Simulation summary

PbAgNa₂Cl₆ [R3], Ca_Na defect (site 1 of 2), substituted fraction x = 1/8 / LDA (remark: doubtful: it includes the strain energy of another functional's geometry) / substitution energy: -3.34 eV
MgYPdAu [F-43m], (110) surface, 9.6 Å film / HSE06 / vacuum work function: 3.25 eV